Computed values

PtPdGeSi [Pmn21] / WC / theoretical E<sub>gap</sub> 0.00 eV